L21 Pd2MnIn, V_In (q = 0) | r2SCAN meta-GGA | change in total cell magnetization due to one vacancy: 0.67 Bohr magnetons
Zr9O2N4 (P-3c1), neutral N vacancy | r2SCAN meta-GGA | change in total cell magnetization due to one vacancy: 0.00 Bohr magnetons
Fe3Co (#123), V_Fe (q = 0) | r2SCAN meta-GGA | change in total cell magnetization due to one vacancy: -1.48 Bohr magnetons
Mg2HgCdS4 (I-42m), neutral Cd vacancy | r2SCAN+rVV10 | change in total cell magnetization due to one vacancy: 0.00 Bohr magnetons